Simulation summary

[r²SCAN] glassy InGaZnO₄, O atom (neighbours Ga at 1.89 Å (which has 3 O), Zn at 1.99 Å (4 O), Zn at 2.04 Å (4 O), In at 2.25 Å (5 O); 2.82 Å from the defect) at an O vacancy holding one H (charge 0; as H on metal; the missing O was bonded to 1 In, 1 Ga and 2 Zn; nearest metals Ga at 2.0 Å, Zn at 2.2 Å, In at 2.3 Å, Zn at 2.4 Å and In at 3.5 Å) (remark: a learned potential made the glass; it may ionize in a larger cell; this form is never the stable one in HSE06): s-like net spin within the atom's PAW radius = 0.015 electrons, p spin population ρp inside the atom's PAW sphere = 0.054 electrons